Simulation summary

We ran r²SCAN on Sr2AuGe in P21/m and found that its mean Bader basin volume (Sr) is 21.6 Å³, its mean Bader basin volume (Au) is 37.5 Å³ and its mean Bader basin volume (Ge) is 37.3 Å³.